- gas-phase dissociative ionization e⁻ + Zr(SMe)4 → Zr(SMe)3⁺ (rearranged) + SMe + 2 e⁻: B2GP-PLYP-D3(BJ)//ωB97X-D3(BJ) (remark: not checked against measurements) thermodynamic threshold energy at 0 K 10.00 eV
- loss of Cl⁻ from SiCl4 on gas-phase electron attachment to leave neutral SiCl3: ωB97M-V//ωB97X-D3(BJ) (remark: not checked against measurements) thermodynamic threshold energy at 0 K 1.15 eV
- the gas-phase dissociative ionization e⁻ + SiF3(dmp) → SiF2(dmp) + F⁺ + 2 e⁻, dmp: 3-dimethylaminopropyl: r2SCAN-D4//ωB97X-D3(BJ) (remark: not checked against measurements) thermodynamic threshold energy at 0 K 24.20 eV
- gas-phase dissociative electron attachment e⁻ + SiCl3(StBu) → SiCl3 + StBu⁻: B2GP-PLYP-D3(BJ)//ωB97X-D3(BJ) (remark: not checked against measurements) thermodynamic threshold energy at 0 K 1.74 eV